DFT results

gaseous GaMe2(NC4H8), name: dimethyl(pyrrolidino)gallium by PBE0-D3(BJ)//ωB97X-D3(BJ) -> IE_v 7.64 eV
gaseous BCl2(NCO), name: dichloro(isocyanato)borane by B2GP-PLYP-D3(BJ)//ωB97X-D3(BJ) (remark: not checked against measurements) -> IE_v 11.76 eV, adiabatic IE 11.21 eV, adiabatic electron affinity 0.51 eV, vertical photodetachment energy of the anion 1.66 eV
gaseous AlCl2(NMe2), name: dichloro(dimethylamido)aluminium by PBE0-D3(BJ)//ωB97X-D3(BJ) -> IE_v 8.73 eV
gaseous In(OH2), name: aquaindium by ωB97M-V//ωB97X-D3(BJ) (remark: not checked against measurements) -> IE_v 5.05 eV, adiabatic IE 5.02 eV, AEA (anion consists of loosely bound fragments) 0.45 eV, VDE of the anion (dissociated into weakly bound fragments) 0.56 eV
gaseous SnMe(NH2)3, name: triamido(methyl)tin by CCSD(T)//ωB97X-D3(BJ) (remark: not checked against measurements) -> IE_v 8.96 eV, adiabatic IE 8.33 eV
gaseous PH2(NH2), name: aminophosphine by PBE0-D3(BJ)//ωB97X-D3(BJ) (remark: not checked against measurements) -> IE_v 9.73 eV, adiabatic IE 8.38 eV
gaseous HfCl4(CO), name: carbonyltetrachlorohafnium by B2GP-PLYP-D3(BJ)//ωB97X-D3(BJ) (remark: not checked against measurements) -> IE_v 11.56 eV, adiabatic IE 10.58 eV, vertical electron affinity 0.74 eV, adiabatic electron affinity 1.83 eV, vertical photodetachment energy of the anion 2.76 eV
gaseous WFCl5, name: pentachlorofluorotungsten by ωB97M-V//ωB97X-D3(BJ) (remark: not checked against measurements) -> IE_v 11.38 eV, adiabatic IE 10.28 eV
gaseous MoF3Cl3, name: trichlorotrifluoromolybdenum by ωB97M-V//ωB97X-D3(BJ) (remark: not checked against measurements) -> IE_v 11.74 eV, adiabatic IE 10.64 eV, vertical electron affinity 4.69 eV, adiabatic electron affinity 5.03 eV, vertical photodetachment energy of the anion 5.25 eV
gaseous TiF2Cl, name: chlorodifluorotitanium by PBE0-D3(BJ)//ωB97X-D3(BJ) -> IE_v 9.59 eV
gaseous Si(CH2Ph)Cl3, name: (benzyl)trichlorosilane by ωB97M-V//ωB97X-D3(BJ) (remark: not checked against measurements) -> IE_v 8.90 eV, adiabatic IE 8.61 eV, vertical photodetachment energy of the anion 2.59 eV
gaseous RuMeF, name: fluoro(methyl)ruthenium by r2SCAN-D4//ωB97X-D3(BJ) (remark: not checked against measurements) -> IE_v 9.18 eV, adiabatic IE 8.25 eV, vertical electron affinity 1.59 eV
gaseous OsCl4, name: osmium tetrachloride by r2SCAN-D4//ωB97X-D3(BJ) (remark: not checked against measurements; a ground state's spin is unsure) -> IE_v 9.46 eV, adiabatic IE 8.72 eV, vertical electron affinity 3.37 eV, adiabatic electron affinity 3.79 eV
gaseous Si(NEt2)(OMe)3, name: (diethylamino)trimethoxysilane by r2SCAN-D4//ωB97X-D3(BJ) (remark: not checked against measurements) -> IE_v 7.89 eV, adiabatic IE 7.24 eV
gaseous SiH2(SH), name: dihydrido(sulfanyl)silicon by r2SCAN-D4//ωB97X-D3(BJ) (remark: not checked against measurements) -> IE_v 8.27 eV, adiabatic IE 7.46 eV, vertical electron affinity 0.80 eV, adiabatic electron affinity 1.57 eV, vertical photodetachment energy of the anion 2.18 eV
gaseous IrO2, name: iridium dioxide by ωB97M-V//ωB97X-D3(BJ) (remark: not checked against measurements; unsure, as CCSD(T) disagrees) -> IE_v 11.00 eV
gaseous AlMe2(Me-amd), name: (N,N'-dimethylacetamidinato)dimethylaluminium by PBE0-D3(BJ)//ωB97X-D3(BJ) (remark: not checked against measurements) -> IE_v 7.88 eV, adiabatic IE 7.56 eV
gaseous Ru(CO)4(thf), name: tetracarbonyl(tetrahydrofuran)ruthenium by r2SCAN-D4//ωB97X-D3(BJ) (remark: not checked against measurements) -> IE_v 7.70 eV, adiabatic IE 6.80 eV, vertical electron affinity 0.54 eV, AEA (anion consists of loosely bound fragments) 1.72 eV, VDE of the anion (dissociated into weakly bound fragments) 2.75 eV
gaseous GaMe(OiPr), name: isopropoxo(methyl)gallium by ωB97M-V//ωB97X-D3(BJ) (remark: not checked against measurements) -> IE_v 7.37 eV, adiabatic IE 6.32 eV, vertical electron affinity 0.96 eV, adiabatic electron affinity 1.53 eV, vertical photodetachment energy of the anion 1.81 eV
gaseous SrMe2, name: dimethylstrontium by r2SCAN-D4//ωB97X-D3(BJ) (remark: not checked against measurements) -> IE_v 6.59 eV, adiabatic IE 6.40 eV, vertical electron affinity 0.65 eV, adiabatic electron affinity 0.73 eV, vertical photodetachment energy of the anion 0.73 eV
gaseous SnCl, name: tin monochloride by r2SCAN-D4//ωB97X-D3(BJ) (remark: not checked against measurements) -> IE_v 7.30 eV, adiabatic IE 7.24 eV, vertical electron affinity 1.32 eV, adiabatic electron affinity 1.45 eV, vertical photodetachment energy of the anion 1.53 eV
gaseous AlH2(nPr), name: dihydrido(propyl)aluminium by ωB97M-V//ωB97X-D3(BJ) -> IE_v 9.74 eV, adiabatic IE 8.71 eV
gaseous W(C6H6)(CO)2, name: (benzene)dicarbonyltungsten by B2GP-PLYP-D3(BJ)//ωB97X-D3(BJ) (remark: not checked against measurements) -> IE_v 7.15 eV, adiabatic IE 7.00 eV, vertical electron affinity 1.21 eV, adiabatic electron affinity 1.42 eV, vertical photodetachment energy of the anion 1.98 eV
gaseous SO2Br, name: bromodioxosulfur by PBE0-D3(BJ)//ωB97X-D3(BJ) (remark: not checked against measurements) -> IE_v 10.83 eV, IE_ad (rearranged cation structure) 9.97 eV, vertical electron affinity 3.22 eV, adiabatic electron affinity 3.99 eV, vertical photodetachment energy of the anion 4.32 eV
gaseous SiH(SH), name: hydrido(sulfanyl)silicon by PBE0-D3(BJ)//ωB97X-D3(BJ) (remark: not checked against measurements) -> IE_v 9.06 eV, adiabatic IE 8.69 eV, vertical electron affinity 0.73 eV, adiabatic electron affinity 0.92 eV, vertical photodetachment energy of the anion 1.00 eV
gaseous AsBr2, name: arsenic dibromide by PBE0-D3(BJ)//ωB97X-D3(BJ) (remark: not checked against measurements) -> IE_v 8.51 eV, adiabatic IE 8.41 eV, vertical electron affinity 1.61 eV
gaseous SiH3(NCO), name: (isocyanato)silane by PBE0-D3(BJ)//ωB97X-D3(BJ) (remark: not checked against measurements) -> IE_v 10.91 eV, adiabatic IE 10.66 eV
gaseous ZrCl3(NEt2), name: trichloro(diethylamido)zirconium by PBE0-D3(BJ)//ωB97X-D3(BJ) (remark: not checked against measurements) -> IE_v 8.86 eV, adiabatic IE 8.20 eV, vertical electron affinity 0.40 eV, adiabatic electron affinity 1.04 eV, vertical photodetachment energy of the anion 1.58 eV
gaseous BCl3(thf), name: trichloro(tetrahydrofuran)boron by B2GP-PLYP-D3(BJ)//ωB97X-D3(BJ) (remark: not checked against measurements) -> IE_v 10.24 eV, adiabatic IE 9.58 eV, adiabatic electron affinity including structural rearrangement of the anion 1.59 eV, vertical detachment energy of the rearranged anion 4.67 eV
gaseous GeMeCl, name: chloro(methyl)germanium by PBE0-D3(BJ)//ωB97X-D3(BJ) (remark: not checked against measurements) -> IE_v 9.01 eV, adiabatic IE 8.67 eV, vertical electron affinity 0.86 eV, adiabatic electron affinity 1.04 eV, vertical photodetachment energy of the anion 1.18 eV
gaseous SiCl3(StBu), name: (tert-butanethiolato)trichlorosilane by r2SCAN-D4//ωB97X-D3(BJ) (remark: not checked against measurements) -> IE_v 9.14 eV, adiabatic IE 8.78 eV, AEA (anion consists of loosely bound fragments) 1.34 eV, VDE of the anion (dissociated into weakly bound fragments) 3.54 eV
gaseous C2F5CN, name: pentafluoropropionitrile by B2GP-PLYP-D3(BJ)//ωB97X-D3(BJ) -> IE_v 14.10 eV